DFT results

* HfVC (Fmmm): DFT (r2SCAN) volume 12 Å³ per atom
* WAl5 (R32), ε = +3.6% along [1-100], all other strain components zero: HISS calculated band gap 0.0 eV
* Pt5Sn (P-62m): r2SCAN+D3(BJ) volume 16 Å³ per atom
* CaAuSi3 (I4mm): WC volume 18 Å³ per atom
* Ca2NbN3 (C2/c): hybrid DFT (HSE06) volume 15 Å³ per atom
* FeNiCu2 (P4mm): PET-OMat-S (machine-learned potential) energy of formation 0.0 eV per atom
* LuSc2InN4 (P4/mmm): PET-MAD-S 1.6 (machine-learned potential) lowest optical phonon at the zone centre (negative if imaginary) 129.9 cm⁻¹
* InAlPAs (P-4m2): DFT (r2SCAN) density 4.250 g/cm³, mean distance to the nearest neighbour 2.475 Å, lattice constant a 4.087 Å, lattice constant c 11.59 Å, mean distance from the As site to its 4 nearest neighbours 2.534 Å
* MgScCu3Ag (R3m): DFT (r2SCAN) volume 16 Å³ per atom
* Li2ZnPbO4 (I-42m): DFT (r2SCAN) calculated band gap 1.2 eV
* CaAgGe (P63/mmc): r2SCAN+SOC volume 22 Å³ per atom
* NaAl2BiO6 (R3), using the NaTi2BiO6 cell parameters: r2SCAN+D3(BJ)-ATM (remark: without LO-TO splitting) top optical phonon 640 cm⁻¹